a bilayer of BiTeCl (Te-Bi-Cl from the bottom) on BiTeCl (Cl-Bi-Te from the bottom) sliding from AcB CbA to AcB AcB stacking, sites lettered from the bottom, anions in capitals by optB86b-vdW (remark: not checked against measurements; sensitive to the choice of valence shells) → interlayer binding energy (in AcB AcB stacking) 19.48 meV/Å², sliding barrier (out of AcB AcB stacking) 32.07 meV per unit cell, sliding barrier per area (out of AcB AcB stacking) 2.064 meV/Å², sliding barrier (out of AcB CbA stacking) 15.79 meV per unit cell, peak interlayer shear stress (out of AcB AcB stacking) 414 MPa
a 3-layer stack of BN in Ab Ba Ab stacking, sites lettered from the bottom, anions in capitals by rev-vdW-DF2 (remark: not checked against measurements; this method probably binds layers somewhat too strongly) → interlayer binding energy (per interface) 20.69 meV/Å²
monolayer WSe₂ sandwiched between two MoSe₂ monolayers in AbA BcB CaC registry (lettered from the bottom), sites lettered from the bottom, anions in capitals, strained to a common lattice by rev-vdW-DF2 (remark: not checked against measurements; sensitive to the choice of valence shells) → interlayer binding energy (per interface) 22.44 meV/Å²
parallel two-layer GaSe with the top layer sliding from BccB to CaaC over an AbbA bottom layer, at +2% biaxial strain, sites lettered from the bottom, anions in capitals by LDA (remark: not checked against measurements; the LDA lacks long-range dispersion) → interlayer binding energy 9.35 meV/Å²
parallel bilayer of Bi2SeTe2 sliding from AbCaB CaBcA to AbCaB AbCaB stacking, sites lettered from the bottom, anions in capitals by r2SCAN+rVV10 (remark: not checked against measurements) → interlayer binding energy (in AbCaB CaBcA stacking) 18.37 meV/Å², sliding barrier (out of AbCaB CaBcA stacking) 32.64 meV per unit cell, sliding barrier per area (out of AbCaB CaBcA stacking) 2.052 meV/Å², sliding barrier (out of AbCaB AbCaB stacking) 16.47 meV per unit cell, peak interlayer shear stress (out of AbCaB CaBcA stacking) 405 MPa
antiparallel bilayer of boron phosphide on MoS2 sliding from AbA Ba to AbA Cb stacking, sites lettered from the bottom, anions in capitals, strained to a common lattice by optB86b-vdW (remark: not checked against measurements; this method probably binds layers somewhat too strongly) → interlayer binding energy (in AbA Cb stacking) 25.49 meV/Å², sliding barrier (out of AbA Cb stacking) 28.65 meV per unit cell, sliding barrier per area (out of AbA Cb stacking) 3.257 meV/Å², sliding barrier (out of AbA Ba stacking) 0.31 meV per unit cell
WSe₂ multilayer of 6 layers stacked AbA/CaC/BcB/CaC/AbA/BcB from the bottom up, sites lettered from the bottom, anions in capitals by optB86b-vdW (remark: not checked against measurements; sensitive to the choice of valence shells) → interlayer binding energy (per interface) 24.85 meV/Å²
monolayer MoS2 on a polar monolayer of CuBiP2S6, 2×2 on 1×1 cells, the polar layer strained to fit, the polar layer's dipole away from MoS2, which lies on its side without the Cu by optB86b-vdW (remark: not checked against measurements; this method probably binds layers somewhat too strongly) → interlayer binding energy 19.82 meV/Å²
sliding vdW heterobilayer (top layer MgCl₂, bottom layer HfS₂, 0° twist, initial stacking AbC AbC, final stacking AbC BcA), sites lettered from the bottom, anions in capitals, strained to a common lattice by rev-vdW-DF2 (remark: not checked against measurements; this method probably binds layers somewhat too strongly) → interlayer binding energy (in AbC AbC stacking) 14.73 meV/Å², sliding barrier (out of AbC AbC stacking) 15.25 meV per unit cell, sliding barrier per area (out of AbC AbC stacking) 1.341 meV/Å², sliding barrier (out of AbC BcA stacking) 6.29 meV per unit cell
antiparallel bilayer CdBr₂ sliding from AbC AcB to AbC BaC stacking, sites lettered from the bottom, anions in capitals by LDA (remark: not checked against measurements; the LDA lacks long-range dispersion) → interlayer binding energy 7.56 meV/Å²
bilayer of GaSe-type Ga2SSe (Se-Ga-Ga-S from the bottom) on PtSe2 sliding from AbC AbbA to AbC BccB stacking, sites lettered from the bottom, anions in capitals, strained to a common lattice by r2SCAN+rVV10 (remark: not checked against measurements) → interlayer binding energy (in AbC BccB stacking) 16.65 meV/Å², sliding barrier (out of AbC BccB stacking) 16.90 meV per unit cell, sliding barrier per area (out of AbC BccB stacking) 1.445 meV/Å², sliding barrier (out of AbC AbbA stacking) 12.28 meV per unit cell
a parallel bilayer of MoS2 sliding from AbA BcB to AbA CaC stacking, at +4% biaxial strain, sites lettered from the bottom, anions in capitals by optB86b-vdW (remark: not checked against measurements; this method probably binds layers somewhat too strongly) → interlayer binding energy 24.60 meV/Å², sliding barrier 18.04 meV per unit cell, sliding barrier per area 1.927 meV/Å²
bilayer of GaSe-type Ga2SSe (S-Ga-Ga-Se from the bottom) on H-MoTe2 sliding from AbA BaaB to AbA CbbC stacking, sites lettered from the bottom, anions in capitals, strained to a common lattice by optB86b-vdW (remark: not checked against measurements; sensitive to the choice of valence shells) → interlayer binding energy (in AbA BaaB stacking) 21.10 meV/Å², sliding barrier (out of AbA BaaB stacking) 19.44 meV per unit cell, sliding barrier per area (out of AbA BaaB stacking) 1.736 meV/Å², sliding barrier (out of AbA CbbC stacking) 10.36 meV per unit cell, peak interlayer shear stress (out of AbA BaaB stacking) 375 MPa
a 5-layer stack of MoSe2 in AbA CaC BcB CaC AbA stacking, sites lettered from the bottom, anions in capitals by rev-vdW-DF2 (remark: not checked against measurements; sensitive to the choice of valence shells) → interlayer binding energy (per interface) 22.60 meV/Å²
bilayer of ZrSSe (Se-Zr-S from the bottom) on ZrSSe (S-Zr-Se from the bottom) sliding from AbC AbC to AbC BcA stacking, sites lettered from the bottom, anions in capitals by rev-vdW-DF2 (remark: not checked against measurements; sensitive to the choice of valence shells) → interlayer binding energy (in AbC AbC stacking) 20.69 meV/Å², sliding barrier (out of AbC AbC stacking) 38.60 meV per unit cell, sliding barrier per area (out of AbC AbC stacking) 3.233 meV/Å², sliding barrier (out of AbC BcA stacking) 2.74 meV per unit cell, peak interlayer shear stress (out of AbC AbC stacking) 587 MPa
a bilayer of BiTeBr (Te-Bi-Br from the bottom) on BiTeBr (Br-Bi-Te from the bottom) sliding from AcB CaB to AcB AbC stacking, sites lettered from the bottom, anions in capitals by LDA (remark: not checked against measurements; the LDA lacks long-range dispersion) → interlayer binding energy 13.62 meV/Å²
bilayer of WSiGeN4 (N-Si-N-W-N-Ge-N from the bottom) sliding from AbBcBbA BaAcAaB to AbBcBbA CbBaBbC stacking, sites lettered from the bottom, anions in capitals by optB86b-vdW (remark: not checked against measurements; this method probably binds layers somewhat too strongly) → interlayer binding energy (in AbBcBbA BaAcAaB stacking) 29.36 meV/Å², sliding barrier (out of AbBcBbA BaAcAaB stacking) 41.30 meV per unit cell, sliding barrier per area (out of AbBcBbA BaAcAaB stacking) 5.453 meV/Å², sliding barrier (out of AbBcBbA CbBaBbC stacking) 0.98 meV per unit cell
bilayer of H-MoSTe (S-Mo-Te from the bottom) sliding from AbA BaB to AbA CbC stacking, sites lettered from the bottom, anions in capitals by LDA (remark: not checked against measurements; rough, as the gap is nearly or fully closed; the LDA lacks long-range dispersion) → interlayer binding energy (in AbA BaB stacking) 15.58 meV/Å²
a bilayer of GaSe-type Ga2SSe (S-Ga-Ga-Se from the bottom) sliding from AbbA BaaB to AbbA CbbC stacking, sites lettered from the bottom, anions in capitals by rev-vdW-DF2 (remark: not checked against measurements; sensitive to the choice of valence shells) → interlayer binding energy (in AbbA CbbC stacking) 15.64 meV/Å², sliding barrier (out of AbbA CbbC stacking) 14.26 meV per unit cell, sliding barrier per area (out of AbbA CbbC stacking) 1.208 meV/Å², sliding barrier (out of AbbA BaaB stacking) 12.46 meV per unit cell, peak interlayer shear stress (out of AbbA CbbC stacking) 291 MPa